r2SCAN+U shifted to the HSE06 gap run on RbAg2FeV2O8 (P-3) finished: ordinary-ray index of refraction at a wavelength of 589 nm = 2.24, refractive index n in the crystallographic c direction at λ = 589 nm = 2.29
r²SCAN run on orthorhombic ZnMnSnSe4 (Imma) finished: Mn quadrupolar coupling constant CQ (absolute value) = 9.34 MHz, frequency of the uppermost Mn NQR line = 2.71 MHz, main component Vzz of the EFG tensor at Sn = -2.71 ×10²¹ V/m², (Vxx − Vyy)/Vzz at the Sn site = 0.42
r2SCAN+U run on triclinic U2Np3O10 (P-1) finished: mean Bader atomic volume of uranium = 16.0 Å^3, mean Bader atomic volume of neptunium = 15.7 Å^3, mean Bader atomic volume of oxygen = 12.4 Å^3
r²SCAN run on rhombohedral NiPt2Al4 (R-3m) finished: formation energy from the elements = -0.95 eV atom⁻¹
HSE06 run on orthorhombic LiAgPuO4 (Imma) finished: calculated minimum direct band gap = 1.80 eV
r²SCAN run on monoclinic La4Ir2Cu (C2/m) finished: atomic volume = 29.0 Å³ per atom
r²SCAN run on monoclinic KHgBe2F8 (C2/m) finished: spacing between the uppermost valence band and the next one of like spin = 0.13 eV
r2SCAN+U shifted to the HSE06 gap run on monoclinic KMnF4 (P21/c) finished: direct absorption onset at α = 1 μm⁻¹ = 3.73 eV, calculated absorption threshold measured from the band-gap energy = 0.01 eV, direct absorption onset at α = 10 μm⁻¹ = 4.17 eV, direct optical absorption coefficient α at λ = 589 nm = 0.00 per μm, ideal solar cell efficiency for a 0.5 μm thick absorber with direct absorption only = 0.5 %
r²SCAN run on BaCuInSn2 (Imm2) finished: atomic volume = 26.7 Å³ per atom
r²SCAN run on orthorhombic Sc2TaCo2 (Immm) finished: mean Bader charge on scandium atoms = 1.51 e, mean Bader charge on tantalum atoms = -0.04 e, mean Bader charge on cobalt atoms = -1.48 e
r²SCAN run on ErSi2 (I41/amd) finished: CIELAB lightness L* = 83, a* value = -1, color parameter b* = 4, metric chroma C*ab = 4
r2SCAN + SOC run on monoclinic RaPoO3 (P21/m) finished: r2SCAN+SOC band gap = 2.18 eV